orthorhombic ZnSnN2 [Pna21], (010) surface / DFT-r2SCAN / surface energy γ: 1.6 J/m^2
Pd$_2$Te [Cmc2$_1$, No. 36], (111) slab / DFT-r2SCAN / surface energy γ: 0.4 J/m^2